Crystal, Case, Theory, Remark, Result
amorphous ternary oxide containing indium and gallium in a mole ratio of 1 to 2, "O atom (bonded to 2 Ga; to 1 In and 2 Ga without the defect; 1.37 Å from the defect) at interstitial H (charge -1; as a hydroxyl; nearest metals Ga at 2.4 Å, Ga at 2.4 Å, Ga at 2.5 Å, Ga at 2.7 Å and In at 2.9 Å)", HSE06 on r2SCAN geometries, "such values missed their lab check; a learned potential made the glass; metals trap two of the electrons, and in HSE06 such forms are almost never as stable as charge +1; includes a lasting rearrangement of the glass", nuclear quadrupole coupling constant C_Q of ¹⁷O -4.62 MHz
amorphous ternary oxide containing indium and zinc in a mole ratio of 1 to 3, "O atom (bonded to 1 In and 3 Zn; 3.63 Å from the defect) at an O vacancy (charge 0; the missing O was bonded to 2 In and 1 Zn; nearest metals In at 2.0 Å, In at 2.1 Å, Zn at 2.6 Å, Zn at 2.8 Å and Zn at 3.4 Å)", HSE06 on r2SCAN geometries, "such values missed their lab check; a learned potential made the glass; it may ionize in a larger cell; the sign means little, as η is near 1", nuclear quadrupole coupling constant C_Q of ¹⁷O 2.84 MHz
amorphous ternary oxide containing indium and gallium in a mole ratio of 2 to 1, "O atom (bonded to 3 In and 1 Ga; 3.98 Å from the defect) at interstitial H (charge -1; as a hydroxyl; nearest metals Ga at 2.4 Å, In at 2.6 Å, Ga at 2.8 Å, In at 3.0 Å and In at 3.1 Å)", LAK on r2SCAN geometries, "such values missed their lab check; a learned potential made the glass; metals trap two of the electrons, and in HSE06 such forms are almost never as stable as charge +1", nuclear quadrupole coupling constant C_Q of ¹⁷O 2.36 MHz
amorphous indium gallium zinc oxide with an atomic ratio of In:Ga:Zn = 1:1:2, "O atom (bonded to 1 Ga and 3 Zn at 1.88 to 2.14 Å), undefected host, quenched structure no. 7", r2SCAN, such values missed their lab check; a learned potential made the glass, nuclear quadrupole coupling constant C_Q of ¹⁷O -3.16 MHz; EFG tensor asymmetry 0.66
amorphous indium gallium zinc oxide with an atomic ratio of In:Ga:Zn = 5:1:3, "O atom (bonded to 2 In and 1 Zn at 1.98 to 2.05 Å), undefected host, quenched structure no. 5", r2SCAN, such values missed their lab check; a learned potential made the glass, nuclear quadrupole coupling constant C_Q of ¹⁷O 5.38 MHz; EFG tensor asymmetry 0.36
amorphous indium gallium zinc oxide with an atomic ratio of In:Ga:Zn = 4:1:1, "O atom (bonded to 1 In, 1 Ga and 2 Zn at 1.88 to 2.39 Å), undefected host, quenched structure no. 7", HSE06 on r2SCAN geometries, such values missed their lab check; a learned potential made the glass, nuclear quadrupole coupling constant C_Q of ¹⁷O 2.56 MHz
amorphous ternary oxide containing gallium and zinc in a mole ratio of 5 to 1, "O atom (bonded to 3 Ga; 3.81 Å from the defect) at interstitial H (charge -1; as a hydroxyl; nearest metals Ga at 2.4 Å, Ga at 2.5 Å, Ga at 2.5 Å, Ga at 2.6 Å and Zn at 2.6 Å)", LAK on r2SCAN geometries, such values missed their lab check; a learned potential made the glass; metals trap two of the electrons; includes a lasting rearrangement of the glass, nuclear quadrupole coupling constant C_Q of ¹⁷O 4.87 MHz
amorphous ternary oxide containing gallium and zinc in a mole ratio of 2 to 1, "O atom (bonded to 3 Ga; 3.33 Å from the defect) at interstitial H (charge -1; as a hydroxyl; nearest metals Ga at 2.4 Å, Zn at 2.7 Å, Ga at 2.8 Å, Ga at 3.0 Å and Ga at 3.0 Å)", HSE06 on r2SCAN geometries, such values missed their lab check; a learned potential made the glass; metals trap two of the electrons, nuclear quadrupole coupling constant C_Q of ¹⁷O 5.06 MHz
amorphous indium gallium zinc oxide with an atomic ratio of In:Ga:Zn = 2:3:1, "O atom (bonded to 1 In, 1 Ga and 1 Zn; 3.05 Å from the defect) at an O vacancy holding one H (charge -1; as H on metal; the missing O was bonded to 1 In, 2 Ga and 1 Zn; nearest metals Ga at 1.6 Å, Ga at 1.8 Å, Zn at 2.5 Å, In at 2.8 Å and Ga at 3.3 Å)", HSE06 on r2SCAN geometries, "such values missed their lab check; a learned potential made the glass; metals trap two of the electrons, and in HSE06 such forms are almost never as stable as charge +1", nuclear quadrupole coupling constant C_Q of ¹⁷O 4.81 MHz
amorphous ternary oxide containing indium and zinc in a mole ratio of 2 to 1, "O atom (bonded to 4 Zn; 2.98 Å from the defect) at an O vacancy with one H 4.4 Å away (charge -1; as H on metal; the missing O was bonded to 2 In and 2 Zn; the metals nearest to the vacant site are In at 1.8 Å, In at 2.0 Å, Zn at 2.2 Å, Zn at 3.2 Å and In at 3.5 Å)", r2SCAN, "such values missed their lab check; a learned potential made the glass; the structure isn't a minimum in HSE06; it may ionize in a larger cell; metals trap two of the electrons, and in HSE06 such forms are almost never as stable as charge +1", nuclear quadrupole coupling constant C_Q of ¹⁷O -1.12 MHz; EFG tensor asymmetry 0.79
amorphous ternary oxide containing indium and zinc in a mole ratio of 1 to 2, "O atom (bonded to 2 In and 2 Zn; 3.00 Å from the defect) at interstitial H (charge -1; as H on metal; nearest metals Zn at 1.7 Å, Zn at 1.8 Å, In at 2.9 Å, Zn at 3.0 Å and Zn at 3.2 Å)", r2SCAN, such values missed their lab check; a learned potential made the glass; usually not the lowest form at this charge, nuclear quadrupole coupling constant C_Q of ¹⁷O 2.26 MHz; EFG tensor asymmetry 0.88
amorphous In-Ga oxide (In:Ga = 1:1), "O atom (bonded to 2 In and 1 Ga; 2.68 Å from the defect) at an O vacancy holding one H (charge -1; as H on metal; the missing O was bonded to 1 In and 2 Ga; nearest metals Ga at 1.7 Å, In at 2.0 Å, Ga at 3.0 Å, Ga at 3.5 Å and Ga at 3.5 Å)", r2SCAN, "such values missed their lab check; a learned potential made the glass; it may ionize in a larger cell; metals trap two of the electrons, and in HSE06 such forms are almost never as stable as charge +1; includes a lasting rearrangement of the glass", nuclear quadrupole coupling constant C_Q of ¹⁷O 4.76 MHz; EFG tensor asymmetry 0.46
amorphous indium gallium zinc oxide with an atomic ratio of In:Ga:Zn = 10:1:1, "O atom (bonded to 4 In at 2.09 to 2.35 Å), undefected host, quenched structure no. 6", HSE06 on r2SCAN geometries, such values missed their lab check; a learned potential made the glass, nuclear quadrupole coupling constant C_Q of ¹⁷O -3.01 MHz
amorphous In-Zn oxide (In:Zn = 1:5), "O atom (bonded to 4 Zn at 1.87 to 2.19 Å), defect-free, quenched sample 6", r2SCAN, such values missed their lab check; a learned potential made the glass, nuclear quadrupole coupling constant C_Q of ¹⁷O 3.12 MHz; EFG tensor asymmetry 0.49
amorphous In-Ga oxide (In:Ga = 1:5), "O atom (bonded to 3 Ga; 3.77 Å from the defect) at an O vacancy holding two H (charge +2; as one H on metal and a hydroxyl; the missing O was bonded to 3 Ga; nearest metals Ga at 1.9 Å, Ga at 1.9 Å, Ga at 3.1 Å, Ga at 3.8 Å and Ga at 3.9 Å)", r2SCAN, such values missed their lab check; a learned potential made the glass, nuclear quadrupole coupling constant C_Q of ¹⁷O 4.28 MHz; EFG tensor asymmetry 0.35
amorphous indium gallium zinc oxide with an atomic ratio of In:Ga:Zn = 1:4:1, "O atom (bonded to 2 Ga and 1 Zn; 3.22 Å from the defect) at interstitial H (charge +1; as a hydroxyl; nearest metals Zn at 2.4 Å, Ga at 2.5 Å, Ga at 2.5 Å, In at 2.7 Å and In at 2.8 Å)", LAK on r2SCAN geometries, such values missed their lab check; a learned potential made the glass, nuclear quadrupole coupling constant C_Q of ¹⁷O 5.13 MHz
a-InGaZnO₄, "O atom (bonded to 1 In, 1 Ga and 2 Zn; 2.68 Å from the defect) at an O vacancy with one H 2.1 Å away (charge -1; as H on metal; the missing O was bonded to 1 Ga and 2 Zn; the metals nearest to the vacant site are Zn at 1.4 Å, Ga at 1.6 Å, Zn at 2.8 Å, Zn at 3.4 Å and Zn at 3.6 Å)", r2SCAN, "such values missed their lab check; a learned potential made the glass; metals trap two of the electrons, and in HSE06 such forms are almost never as stable as charge +1", nuclear quadrupole coupling constant C_Q of ¹⁷O 4.25 MHz; EFG tensor asymmetry 0.86
amorphous In-Zn oxide (In:Zn = 5:1), "O atom (bonded to 4 In; 3.43 Å from the defect) at interstitial H (charge -1; as H on metal; nearest metals In at 1.8 Å, In at 2.3 Å, In at 2.5 Å, In at 3.1 Å and In at 3.1 Å)", HSE06 on r2SCAN geometries, such values missed their lab check; a learned potential made the glass; usually not the lowest form at this charge; includes a lasting rearrangement of the glass, nuclear quadrupole coupling constant C_Q of ¹⁷O -2.27 MHz
amorphous indium gallium zinc oxide with an atomic ratio of In:Ga:Zn = 1:2:1, "O atom (bonded to 1 Ga and 3 Zn; 3.98 Å from the defect) at interstitial H (charge +1; as a hydroxyl; nearest metals Zn at 2.2 Å, Zn at 2.6 Å, Ga at 2.7 Å, Ga at 2.8 Å and In at 2.9 Å)", r2SCAN, such values missed their lab check; a learned potential made the glass, nuclear quadrupole coupling constant C_Q of ¹⁷O -3.17 MHz; EFG tensor asymmetry 0.43
amorphous indium gallium zinc oxide with an atomic ratio of In:Ga:Zn = 3:2:1, "O atom (bonded to 3 In and 1 Ga; 2.55 Å from the defect) at interstitial H (charge +1; as a hydroxyl; nearest metals Ga at 2.4 Å, Zn at 2.4 Å, Zn at 2.6 Å, In at 2.6 Å and In at 2.7 Å)", r2SCAN, "such values missed their lab check; a learned potential made the glass; the sign means little, as η is near 1", nuclear quadrupole coupling constant C_Q of ¹⁷O 3.46 MHz; EFG tensor asymmetry 0.93
amorphous indium gallium zinc oxide with an atomic ratio of In:Ga:Zn = 2:1:3, "O atom (bonded to 1 In, 1 Ga and 2 Zn at 1.87 to 2.24 Å), undefected host, quenched structure no. 3", HSE06 on r2SCAN geometries, such values missed their lab check; a learned potential made the glass, nuclear quadrupole coupling constant C_Q of ¹⁷O -2.92 MHz
amorphous ternary oxide containing gallium and zinc in a mole ratio of 1 to 2, "O atom (bonded to 2 Ga and 1 Zn; 2.61 Å from the defect) at an O vacancy (charge 0; the missing O was bonded to 2 Ga and 2 Zn; nearest metals Ga at 1.5 Å, Zn at 1.5 Å, Ga at 1.9 Å, Zn at 2.9 Å and Ga at 3.5 Å)", LAK on r2SCAN geometries, such values missed their lab check; a learned potential made the glass, nuclear quadrupole coupling constant C_Q of ¹⁷O 5.43 MHz
amorphous indium gallium zinc oxide with an atomic ratio of In:Ga:Zn = 3:1:2, "O atom (bonded to 1 Ga and 3 Zn; 3.80 Å from the defect) at interstitial H (charge +1; as a hydroxyl; nearest metals Zn at 2.5 Å, In at 2.5 Å, In at 2.8 Å, In at 2.9 Å and Ga at 2.9 Å)", r2SCAN, such values missed their lab check; a learned potential made the glass, nuclear quadrupole coupling constant C_Q of ¹⁷O -3.06 MHz; EFG tensor asymmetry 0.48
amorphous In-Ga-Zn oxide (In:Ga:Zn = 2:1:2), "O atom (of a hydroxyl; neighbours Zn at 2.07 Å (which has 4 O), In at 2.13 Å (6 O), In at 2.19 Å (5 O); H at 0.998 Å; 1.0 Å from the defect) at interstitial H (charge +1; as a hydroxyl; nearest metals Zn at 2.4 Å, Zn at 2.4 Å, In at 2.5 Å, In at 2.6 Å and Ga at 2.7 Å)", r2SCAN, such values missed their lab check; a learned potential made the glass, nuclear quadrupole coupling constant C_Q of ¹⁷O -3.79 MHz; EFG tensor asymmetry 0.77